Simulation summary

Compound  Space group  Case  Method  Remark  Result
tetragonal HfMnAu4  P4/mmm  (110) facet, 9.8 Å thick  r2SCAN  doubtful: it includes the strain energy of another functional's geometry  surface energy σ 1.2 J/m²
Ni5SnAs2  -  (001)-oriented film, ≈11-Å-thick layer with the outermost As substituted by Bi, indices in the ordered crystal's lattice basis  PBEsol  -  work function φ 4.2 eV